First-principles data

## Lu5Ge3C (P63/mcm), neutral missing carbon atom (v_C), 36-atom cell
HSE results
density of electronic states g(E) within roughly 0.4 eV on either side of the Fermi level: 0.213 states/eV per atom

## ZrV4Ru5 (P4/mmm), neutral missing zirconium atom (Va_Zr), 40-atom cell
GGA-PBEsol results
density of electronic states g(E) within roughly 0.4 eV on either side of the Fermi level: 1.200 states/eV per atom